formula & space group & case & theory & remark & computed band gap by G0W0 [eV] \\
\hline
Li$_2$KSbS$_4$ & I-42m & - & G₀W₀@r²SCAN & - & 4.10 \\
InSc$_3$S$_6$ & I4$_1$/amd & - & G₀W₀@r²SCAN & - & 2.32 \\
BiNaSeS & C2/m & - & G₀W₀@r²SCAN & - & 1.29 \\
DyMg$_4$O$_{10}$B$_3$ & Cm & - & G₀W₀@r²SCAN & 4f levels left out & 7.43 \\
KSnSO$_4$F & P-1 & - & G₀W₀@r²SCAN & - & 6.31 \\
Ti$_3$GeO$_8$ & Cmmm & - & G₀W₀@r²SCAN & - & 3.23 \\
MgKAs & P4/nmm & atoms: as cut & G₀W₀@r²SCAN & - & 2.53 \\
Al$_2$InN$_3$ & Cmc2$_1$ & - & G₀W₀@r²SCAN & - & 3.94 \\